Computed values

| formula | symmetry | case | theory | remark | result |
|---|---|---|---|---|---|
| HF-dosed hydroxylated m-ZrO2(-111), 4.5 bridging OH/nm² before dosing and 1.5 HF/nm² adsorbed | - | surface unit cell of 1.33 nm² | r²SCAN+rVV10 | a rebuilt layer, which a real surface needn't reach; from a provisional projection | average F–Zr ICOHP of added F bonded to 1 Zr -4.81 eV; ICOBI_avg (F–Zr) for added F with 1 F–Zr bonds 0.56 |
| the gas-phase reaction Zr(CF3)(OMe)3 → Zr(OMe)3 + CF3 | - | - | a collision-limit estimate on CCSD(T)//PBE0-D3(BJ) | not checked against measurements | upper bound on log10(k∞/s⁻¹) at 200 °C -14.8; upper bound on log10(k∞/s⁻¹) at 300 °C -8.7; upper bound on log10(k∞/s⁻¹) at 400 °C -4.5 |
| bare TiN(100) | - | reaction pyrrole → NC4H4* + H* (by N-H scission, with the H going to the surface's N), 1.16 nm² cell, gas at 10 Pa | transition-state theory on r²SCAN+rVV10 | this method missed its lab check on sticking probabilities | Arrhenius activation energy E_a with the adsorbed state as initial state, T = 250 °C 0.40 eV; log10(A / s⁻¹) for the reaction from the adsorbed state at 250 °C 12.5; lg(k/s⁻¹) for the reaction starting from the adsorbed state, 250 °C 8.6; log10 of the back-reaction rate constant in s⁻¹ at 250 °C 10.7; log10 of the site-normalised forward rate (s⁻¹) at 250 °C, reverse step neglected 3.6 |
| Ir(111), with a quarter layer of O in fcc hollows (2×2) | - | C atom (bonded to 2 H, C and S) of intact adsorbed EtSH, coverage 0.98 per nm² | PBEsol ΔSCF on r²SCAN+rVV10 geometries | not checked against measurements | core-level C 1s binding-energy shift (relative to C bonded to 2 H, C and S in gaseous EtSH, after adding the adsorbate-free surface's work function) -1.04 eV |
| (0001) facet of wurtzite-type ZnO bearing 5.6 bridging hydroxyl (OH) groups per square nanometer | - | reaction HfCl4 → HfCl3* + Cl*, 1.08 nm² surface unit cell | ωB97M-V//r²SCAN+rVV10 | r2SCAN+rVV10 missed its lab check on barriers; the polar slab has an unscreened field | transition-state energy relative to the separated reactants -3.50 eV |
| low quartz (silicon dioxide) | - | gold interstitial defect, charge +2, spin 1/2, about C2 symmetry, nucleus: Au with 2 O at 2.04 Å, part of the defect and with the most spin | HSE06 | - | atomic spin population (Voronoi partitioning) 0.605 electrons; l = 0 projected spin population in the atom's PAW sphere 0.073 electrons; p contribution to the site's PAW-sphere spin magnetisation -0.004 electrons; atomic d spin population ρ_d (PAW sphere) 0.520 electrons |
| amorphous SiN:H containing 20 at.% hydrogen (modeled as Si44N62H26) | - | reaction Si-H + HBr → Si-Br + H2 of one molecule with one Si-H bond, attack at Si bearing 1 H and 3 N, leaving H attached to 1 Si, at one 1.48 Å bond selected for a low-energy product | transition-state theory on r²SCAN+rVV10 | not checked against measurements; the glass is a bond-switching model; may be several orders of magnitude too high; no tunnelling or back reaction | base-10 logarithm of the unimolecular rate constant in s⁻¹ for reaction of the pre-reactive complex at 25 °C -14.3; base-10 logarithm of the per-bond reaction rate in s⁻¹ under equilibrium with the gas phase (p = 1 bar, T = 25 °C) -14.3 |
| the aqueous cleavage of the Hf-O bond of Hf(OH)3-OHf(OH)3 (a cluster model of HfO2) by OH⁻ | - | no further explicit waters, etchant at 1 mol/L, hydrolysis | r²SCAN-D4/SMD//B3LYP-D4 | this method missed its lab check; the change with temperature is unreliable; the metal has fewer neighbors than in many solids, so may react far more easily than its film; the metal may hold too few waters; with so few waters the separated reactants lie too high, so the etchant seems too reactive; ωB97M-V's barriers on metals are below measured ones; forms with a further bridge, which can be much lower, were left out | log10 of the Eyring rate constant per bond (s⁻¹) at 80 °C and 1 M etchant -0.7 |
| In-Ga-O in the amorphous phase (In:Ga at. ratio 2:1) | - | nearest metal to an H on metal at an O vacancy holding one H (charge +1) | HSE06 on r²SCAN geometries | such values missed their lab check, which had only other elements; a learned potential made the glass; some sites include a lasting rearrangement of the glass | mean absolute nuclear quadrupole coupling constant C_Q of indium-115 across 4 sites where that atom is indium 223 MHz; lowest absolute value of C_Q(¹¹⁵In) across 4 sites occupied by indium 120 MHz; unsigned quadrupolar coupling C_Q of the ¹¹⁵In nucleus, greatest value among 4 sites where the species is In 302 MHz; 1σ variation over 4 In sites in the unsigned ¹¹⁵In NMR quadrupolar coupling C_Q 79 MHz |
| [Zn(C6H4NO2)(H2O)4]+ in water | - | octahedral, singlet, ligand bound by 1 carboxyl O and 1 ring N; ligand, in any protonation state: picolinate | B3LYP-D4/C-PCM with 12 explicit outer waters | - | mean coordination bond length ⟨Zn–O(carboxyl)⟩ 2.119 angstrom; mean length of the bonds between Zn and the ligand's endocyclic N 2.137 angstrom; mean Zn–O(water) bond distance 2.152 angstrom; n_HB donated to outer-shell waters 8; count of accepted hydrogen bonds from outer-sphere water 4 |
| monoclinic hafnia | - | ruthenium interstitial defect, energetically preferred configuration in each charge state | HSE06 | the supercell may bias an open shell's anisotropy; not checked against measurements | ε(+1/0) − E_VBM at ΔV/V = -1.5% (hydrostatic) 3.900 eV; ε(+1/0) − E_VBM at ΔV/V = +1.5% (hydrostatic) 3.850 eV; ε(+1/0) − E_VBM at -2% biaxial (001) strain 4.077 eV; ε(+1/0) − E_VBM at +2% biaxial (001) strain 3.733 eV; Fermi level above E_V at which the stable charge state changes between +1 and 0, at -1% strain under uniaxial stress along [100] 3.974 eV; Fermi level above E_V at which the stable charge state changes between +1 and 0, at +1% strain under uniaxial stress along [100] 3.756 eV |
| low-density amorphous InGaZnO4 (5.53 g/cm³) | - | Ga atom (bonded to 4 O; to 5 O without the defect; 2.42 Å from the defect) at an O vacancy (charge +2; the missing O was bonded to 3 Ga and 1 Zn; nearest metals Ga at 2.1 Å, Zn at 2.3 Å, Ga at 2.4 Å, Ga at 2.4 Å and Ga at 3.1 Å) | LAK on r²SCAN geometries | such values missed their lab check; a learned potential made the glass | gallium-71 quadrupolar coupling C_Q 12.9 MHz |
| non-crystalline La2Si2O7 | - | reaction La-O + H2O → La-OH + H-O of one molecule with one La-O bond, at one 2.51 Å bond picked as typical, with the attacked La bonded to 7 O, and the leaving O to 1 Si and 2 La at angles of 97° and 136° to the bond, with the molecule beside it, before it reacts | r²SCAN+rVV10 | a learned potential made the glass; other bonds change too | Bader charge on the attacked La atom 2.20 e; partial charge (Bader) on the leaving O -1.52 e; net Bader charge on the reacting molecule's O -1.37 e; Bader charge q(H) of the transferred atom 0.66 e |
| gas-phase dissociative ionization e⁻ + Ti(NH2)3(NMe2) → Ti(NH2)2(NMe2) + NH2⁺ + 2 e⁻ | - | - | r²SCAN-D4//ωB97X-D3(BJ) | not checked against measurements | 0 K thermochemical threshold energy 14.77 eV |
| vdW trilayer of MoSe2 (AbA, bottom), MoSe2 (CaC, middle) and WSe2 (AcA, top) | - | site order bottom to top, uppercase = anion, coherently strained layers | rev-vdW-DF2 | not checked against measurements | valence-band maximum (VBM) vs. vacuum above the slab -5.204 eV; conduction-band minimum (CBM) measured from the upper-surface vacuum level -4.164 eV |
| Cu native-oxide surrogate, Cu2O(100) with 5.6 bridging OH per square nanometer | - | reaction O-H* + Ru(C6H6)(chd) → O-Ru(chd)(C6H6·H)* (Ru(C6H6)(chd) = (benzene)(1,3-cyclohexadiene)ruthenium), cell footprint 1.43 nm², gas pressure set to 10 Pa | transition-state theory on rev-vdW-DF2//r²SCAN+rVV10 | this method missed its lab check on sticking probabilities; a lower path may exist; the product can fall back, so it assumes a further step that takes 1 s; with estimated vibrations | log10(net TOF / s⁻¹) at 150 °C, without competing reactions -19.3; log10(net TOF / s⁻¹) at 250 °C, without competing reactions -18.2; log10(net TOF / s⁻¹) at 350 °C, without competing reactions -17.4; log10(net TOF / s⁻¹) at 450 °C, without competing reactions -16.8 |
| zinc-blende AlP | F-43m | interstitial Si, with the pure elements as reservoirs | HSE06 | a lower state may be missing; the guest may have taken a host atom's site; not checked against measurements | formation energy in the +4 charge state with the Fermi level at the valence band maximum 0.44 eV |
| gas-phase dissociation OsMe2⁺ → OsMe + CH3⁺ | - | - | ωB97M-V//ωB97X-D3(BJ) | not checked against measurements | dissociation energy at 0 K 4.93 eV |
| fluorine-terminated m-ZrO2(-111) with a F surface density of 18.0 nm⁻² | - | reaction Zr(CH3)* + F* + CH4(g) → Zr(CH3)2* + HF(g) at a top Zr atom (originally bonded to already come out onto the surface, 6.4 Å from its site, and has 6 F), for a reconstructed variant of the surface, lateral cell area 1.33 nm² | rev-vdW-DF2//r²SCAN+rVV10 | not checked against measurements; includes a rearrangement of the surface; the surface has many rebuilt forms, and lower ones may exist; the surface is metastable, as it has a lower form | reaction energy of the ligand's uptake 2.45 eV |
| two-atom system of uncharged Na and Au in free space | - | lowest electronic state identified | scalar-relativistic r²SCAN | - | E_HOMO at R = 0.25 Å -2.44 eV; E_HOMO at R = 0.3 Å -3.01 eV; E_HOMO at R = 0.35 Å -3.67 eV; E_HOMO at R = 0.4 Å -4.04 eV; E_HOMO at R = 0.45 Å -4.29 eV; E_HOMO at R = 0.5 Å -5.12 eV |
| AlCpCl2 adsorbed on Al/Sc-terminated Al3Sc(111) | - | - | rev-vdW-DF2 | this method missed its lab check; some starts fell apart, so it may be short-lived | adsorption energy E_ads (negative = bound) -1.94 eV; formation energy (reference phases: Al(s), CH4(g), HCl(g), H2(g)) 1.71 eV |
| gas-phase dissociative electron attachment e⁻ + GeCl3(NMe2) → GeCl3 + NMe2⁻ | - | - | ωB97M-V//ωB97X-D3(BJ) | not checked against measurements | 0 K thermochemical threshold energy 2.58 eV |
| In-Zn-O in the amorphous phase (In:Zn at. ratio 1:1) | - | O atom (bonded to 2 In and 1 Zn at 1.93 to 2.18 Å), pristine, quenched model 1 | r2SCAN | such values missed their lab check; a learned potential made the glass | ¹⁷O quadrupolar coupling constant C_Q -5.81 MHz; asymmetry parameter η of the electric field gradient tensor 0.84 |
| gas-phase reaction PH2I → PH2 + I | - | - | PBE0-D3(BJ) | - | P-I bond length to the leaving ligand in the reactant 2.447 angstrom; total Wiberg-Mayer bond index to the leaving ligand 1.00; relaxed force constant of the dissociating bond 182 N/m; atoms-in-molecules (AIM) charge on the leaving ligand in the reactant -0.19 e; D_e to unrelaxed fragments 249 kJ mol⁻¹ |